Sr2CuSi2O7 (space group P-421m) by r²SCAN => unit cell dimension a 8.126 angstrom, c-axis lattice parameter 5.047 angstrom
monoclinic CaPS3 (space group P21/c) by HISS => calculated max. energy gap near E_F 4.932 eV, calculated highest occupied to lowest unoccupied eigenvalue gap 4.932 eV
LaTeSe2O (space group P4/nmm), (100) surface, 8.2 Å film by GGA-PBEsol => WF 4.54 eV
monoclinic MgCd2S3 (magnesium cadmium sulfide) (space group Cm), neutral S monovacancy (V_S) (site 3 of 6), 36-atom simulation cell by HSE06 => calculated max. energy gap near E_F 2.870 eV, calculated highest occupied to lowest unoccupied eigenvalue gap 2.870 eV
monoclinic TaMo3S4Se4 (space group Pm), nanosheet, 2-layer slab by r2SCAN+D3(BJ) => density of states within about 0.2 eV of the Fermi energy 0.282 states/eV per atom
(100) orthorhombic intermetallic TiTaMo4 surface (space group Cmmm), slab thickness = 8.9 Å by PET-OMAD-S (machine-learned potential) => γ_surf 2.79 J/m2
intermetallic Fe2RhAu, (100) thin film, ~8 Å thick ({110} of the parent tetragonal lattice) by GGA-PBEsol => WF 4.86 eV
monoclinic intermetallic MgCo6Zn6 (space group C2/m) by HSE12 => density of states within about 0.4 eV of the Fermi energy 0.196 states/eV per atom, spin polarization P close to the Fermi level 36.02 %, maximum local spin moment 1.910 Bohr magnetons